Computed values

bare (0001)-oriented ruthenium surface, Cl atom (in ClIn; bonded to In) of reacted InCl3 (split into ClIn (on Ru) and 2 × Cl (on Ru)), adsorbate coverage of 0.99 per nm² / PBEsol ΔSCF on r2SCAN+rVV10 geometries (remark: not checked against measurements; other products may be lower; a charge-transfer final state, so the main line may lie higher) / Cl 2p3/2 binding energy shift relative to Cl bonded to In in gas-phase InCl3 (work function of the adsorbate-free surface added) -2.72 eV
bare (110)-oriented molybdenum surface, Cl atom (in Cl2Ti; bonded to Ti, and to 3 Mo of the surface) of the adsorbed product of the step TiCl3* → TiCl2* + Cl* (earlier: TiCl4 dissociates at its bond to Cl), adsorbate coverage of 0.89 per nm² / RPBE ΔSCF on r2SCAN+rVV10 geometries (remark: not checked against measurements; the product may have lower forms) / Cl 2p3/2 binding energy shift relative to Cl bonded to Ti in gas-phase TiCl4 (work function of the adsorbate-free surface added) -1.61 eV
bare (110)-oriented tantalum surface, Cl atom (bonded to 3 Ta of the surface) of reacted HCl (split into Cl (on Ta) and H (on Ta)), adsorbate coverage of 0.81 per nm² / PBEsol ΔSCF on r2SCAN+rVV10 geometries (remark: not checked against measurements; other products may be lower) / Cl 2p3/2 binding energy shift relative to Cl bonded to H in gas-phase HCl (work function of the adsorbate-free surface added) -2.69 eV
pristine NiAl(110), Cl atom (bonded to Ta, and to Al of the surface; one of 4 alike) of intact adsorbed TaCl5, adsorbate coverage of 1.08 per nm² / RPBE ΔSCF on r2SCAN+rVV10 geometries (remark: not checked against measurements) / Cl 2p3/2 CLS w.r.t. Ta-bound Cl in TaCl5(g) (heavy-neighbour distance 2.32 Å, adsorbate-free surface WF added) -1.90 eV
hydroxylated monoclinic HfO2(001) surface (7.6 bridging OH/nm²), Cl atom (in Cl3Hf; bonded to Hf; one of 2 alike) of the adsorbed product of the step O-H* + HfCl4 → O-HfCl3* + HCl, adsorbate coverage of 0.95 per nm² / r2SCAN ΔSCF on r2SCAN+rVV10 geometries (remark: not checked against measurements; the product may have lower forms) / Cl 2p3/2 BE shift (reference: Cl attached to Hf in HfCl4 vapor) -2.78 eV / Cl 2p3/2 initial-state shift vs. Hf-bound Cl in HfCl4(g) -1.77 eV / core-hole screening part of the Cl 2p3/2 CLS relative to Cl bonded to Hf in an isolated HfCl4 molecule -1.01 eV
surface-hydroxylated (0001) α-Al2O3 (areal density of bridging OH = 15.3 nm⁻²), Cl atom (in Cl3Si; bonded to Si; accepting an H bond from O; one of 3 alike) of the adsorbed product of the step O-H* + SiCl4 → O-SiCl3* + HCl, adsorbate coverage of 0.73 per nm² / HSE06 ΔSCF on r2SCAN+rVV10 geometries (remark: not checked against measurements; the product may have lower forms) / Cl 2p3/2 BE shift (reference: Cl attached to Si in SiCl4 vapor) -2.10 eV
bare Pt(111), Cl atom (bonded to 3 Pt of the surface) of the adsorbed product of the step HfCl4 → HfCl3* + Cl*, coverage 0.94 per nm² / RPBE ΔSCF on r2SCAN+rVV10 geometries (remark: not checked against measurements; the program warned about the relaxation's electronic state; the product may have lower forms) / Cl 2p3/2 binding energy shift relative to Cl bonded to Hf in gas-phase HfCl4 (work function of the adsorbate-free surface added) -1.94 eV
bare (111)-oriented iridium surface, Cl atom (in AlCl2; bonded to Al) of the adsorbed product of the step AlCl3 → AlCl2* + Cl*, adsorbate coverage of 0.98 per nm² / RPBE ΔSCF on r2SCAN+rVV10 geometries (remark: not checked against measurements; the product may have lower forms) / Cl 2p3/2 binding energy shift relative to Cl bonded to Al in gas-phase AlCl3 (work function of the adsorbate-free surface added) -2.62 eV
bare RuAl(110), Cl atom (in ClSi; bonded to Si) of reacted Si2Cl6 (split into Cl3Si2 (on Ru) and 3 × Cl (on Al and Ru)), coverage 1.00 per nm² / r2SCAN ΔSCF on r2SCAN+rVV10 geometries (remark: not checked against measurements; other products may be lower) / Cl 2p3/2 binding energy shift relative to Cl bonded to Si in gas-phase Si2Cl6 (work function of the adsorbate-free surface added) -2.30 eV / initial-state contribution to the Cl 2p3/2 core-level shift relative to Cl bonded to Si in gas-phase Si2Cl6, with the work function of the adsorbate-free surface added -0.09 eV / core-hole screening part of the Cl 2p3/2 CLS relative to Cl bonded to Si in an isolated Si2Cl6 molecule, with the pre-adsorption surface work function added to the binding energy -2.21 eV
hydroxylated α-cristobalite SiO2(101) (single silanols, 4.9 OH/nm²), Cl atom (in Cl2H2MoNO; bonded to Mo; accepting an H bond from O; one of 2 alike) of the adsorbed product of the step O-MoOCl3* + NH3 → O-MoOCl2(NH2)* + HCl (earlier: MoOCl4 binds at O-H and loses Cl as HCl), adsorbate coverage of 0.61 per nm² / PBEsol ΔSCF on r2SCAN+rVV10 geometries (remark: not checked against measurements; the product may have lower forms) / Cl 2p3/2 BE shift (reference: Cl attached to Mo in MoOCl4 vapor) -1.43 eV
OH-terminated amorphous InGaZnO4 (6.9 OH nm⁻²), Cl atom (bonded to B) of intact adsorbed BCl3, adsorbate coverage of 0.86 per nm² / r2SCAN ΔSCF on r2SCAN+rVV10 geometries (remark: not checked against measurements; one small patch, and a learned potential made the glass; the surface is metastable, as it has a lower form; a bond of the surface opens) / Cl 2p3/2 BE shift (reference: Cl attached to B in BCl3 vapor) -2.81 eV / Cl 2p3/2 initial-state shift vs. B-bound Cl in BCl3(g) -1.57 eV / core-hole screening part of the Cl 2p3/2 CLS relative to Cl bonded to B in an isolated BCl3 molecule -1.24 eV
AlN(10-10), with one OH on each top Al and one H on each top N, Cl atom (bonded to Hf; one of 4 alike) of intact adsorbed HfCl4, coverage 1.08 per nm² / PBEsol ΔSCF on r2SCAN+rVV10 geometries (remark: not checked against measurements; the surface is metastable, as it has a lower form) / Cl 2p3/2 BE shift (reference: Cl attached to Hf in HfCl4 vapor) -2.95 eV
bare Cu(111), Cl atom (bonded to 3 Cu of the surface) of the adsorbed product of the step SiH2Cl2 → SiH2Cl* + Cl*, coverage 1.14 per nm² / PBEsol ΔSCF on r2SCAN+rVV10 geometries (remark: not checked against measurements; the product may have lower forms) / Cl 2p3/2 binding energy shift relative to Cl bonded to Si in gas-phase SiH2Cl2 (work function of the adsorbate-free surface added) -3.13 eV
fluorinated wurtzite ZnO(10-10), with 11.9 F per nm², Cl atom (in Cl3Hf; bonded to Hf) of reacted HfCl4 (split into Cl3Hf (on F, O and Zn) and Cl (on Zn)), coverage 0.75 per nm² / r2SCAN ΔSCF on r2SCAN+rVV10 geometries (remark: not checked against measurements; the surface is metastable, as it has a lower form; other products may be lower) / Cl 2p3/2 BE shift (reference: Cl attached to Hf in HfCl4 vapor) -1.02 eV / Cl 2p3/2 initial-state shift vs. Hf-bound Cl in HfCl4(g) 0.00 eV / core-hole screening part of the Cl 2p3/2 CLS relative to Cl bonded to Hf in an isolated HfCl4 molecule -1.02 eV
bare (110)-oriented tungsten surface, Cl atom (bonded to 3 W of the surface; one of 2 alike) of reacted BCl3 (split into BCl (on W) and 2 × Cl (on W)), adsorbate coverage of 0.88 per nm² / r2SCAN ΔSCF on r2SCAN+rVV10 geometries (remark: not checked against measurements; other products may be lower) / Cl 2p3/2 binding energy shift relative to Cl bonded to B in gas-phase BCl3 (work function of the adsorbate-free surface added) -2.41 eV / initial-state contribution to the Cl 2p3/2 core-level shift relative to Cl bonded to B in gas-phase BCl3, with the work function of the adsorbate-free surface added 1.03 eV / core-hole screening part of the Cl 2p3/2 CLS relative to Cl bonded to B in an isolated BCl3 molecule, with the pre-adsorption surface work function added to the binding energy -3.44 eV
Si3N4(0001) (β phase, NH2: 6.0 nm⁻², NH: 6.0 nm⁻²), Cl atom (bonded to 3 F, and to N of the surface) of intact adsorbed ClF3, adsorbate coverage of 0.67 per nm² / r2SCAN ΔSCF on r2SCAN+rVV10 geometries (remark: not checked against measurements; at best metastable, as a reacted form is lower; less sure, as electrons probably drifted into a level that the hole pulls down) / Cl 2p3/2 BE shift from Cl with 3 bonded F neighbors in ClF3 vapor -5.64 eV / screening contribution to the Cl 2p3/2 binding energy shift with respect to Cl bound to 3 F atoms in gaseous ClF3 -2.66 eV
pristine TiN(100), Cl atom (bonded to Si, and to Ti of the surface; Cl-Si 2.47 Å, Cl-surface Ti 2.43 Å; one of 3 alike) of intact adsorbed Si2Cl6, adsorbate coverage of 0.86 per nm² / PBEsol ΔSCF on r2SCAN+rVV10 geometries (remark: not checked against measurements; partly dissociated, with a bond stretched by over 18%) / Cl 2p3/2 binding energy shift relative to Cl bonded to Si in gas-phase Si2Cl6 (work function of the adsorbate-free surface added) -5.04 eV
bare Si(111), with adatoms and rest atoms (2×2), Cl atom (in Cl3Hf; bonded to Hf; one of 3 alike) of reacted HfCl4 (split into Cl3Hf (on Si) and Cl (on Si)), coverage 0.65 per nm² / r2SCAN ΔSCF on r2SCAN+rVV10 geometries (remark: not checked against measurements; the real surface's full reconstruction is left out; other products may be lower) / Cl 2p3/2 BE shift (reference: Cl attached to Hf in HfCl4 vapor) -2.76 eV / Cl 2p3/2 initial-state shift vs. Hf-bound Cl in HfCl4(g) -0.82 eV / core-hole screening part of the Cl 2p3/2 CLS relative to Cl bonded to Hf in an isolated HfCl4 molecule -1.94 eV
anatase TiO2(001) hydroxylated to 4.7 terminal OH groups/nm², Cl atom (in Cl3Ti; bonded to Ti; one of 2 alike) of the adsorbed product of the step O-H* + TiCl4 → O-TiCl3* + HCl, adsorbate coverage of 0.78 per nm² / PBEsol ΔSCF on r2SCAN+rVV10 geometries (remark: not checked against measurements; the real surface's full reconstruction is left out; the product may have lower forms) / Cl 2p3/2 BE shift (reference: Cl attached to Ti in TiCl4 vapor) -2.08 eV
bare CoSi2(111), ending in a Si-Co-Si trilayer, Cl atom (bonded to Si and Co of the surface) of reacted SiH2Cl2 (split into ClH2Si (on Co and Si) and Cl (on Co and Si)), coverage 0.91 per nm² / RPBE ΔSCF on r2SCAN+rVV10 geometries (remark: not checked against measurements; other products may be lower) / Cl 2p3/2 binding energy shift relative to Cl bonded to Si in gas-phase SiH2Cl2 (work function of the adsorbate-free surface added) -2.52 eV
bare Al(111), Cl atom (bonded to Al, and to Al of the surface; one of 2 alike) of intact adsorbed AlCl3, coverage 0.91 per nm² / PBEsol ΔSCF on r2SCAN+rVV10 geometries (remark: not checked against measurements) / Cl 2p3/2 binding energy shift relative to Cl bonded to Al in gas-phase AlCl3 (work function of the adsorbate-free surface added) -3.11 eV